Computed values

| compound | space group | method | result |
|---|---|---|---|
| triclinic PbSn₂Ge₂STe₄ | No. 1 | mBJ | computed VBM–CBM gap 0.82 eV |
| orthorhombic RuB₂ | - | DFT-PBEsol | enthalpy of formation -0.32 eV per atom |